{"compound": "hydroxylated α-Al2O3(0001), with 15.3 bridging OH per nm²", "system": "surface O atom (bonded to H and 2 Al, and to O of the adsorbate; donating 2 H bonds to O; level with the adsorbate-free surface's top heavy atom) beside adsorbed atomic O, coverage 0.73 per nm²", "method": "r2SCAN+rVV10", "interatomic distance between bonded O and H atoms [angstrom]": 0.99, "shortest O–Al bond length [angstrom]": 1.91, "d_max(O–Al) [angstrom]": 2.09, "O–O(adsorbate) bond length [angstrom]": 1.48, "shortest H···acceptor distance for H-bonds donated to O [angstrom]": 1.95}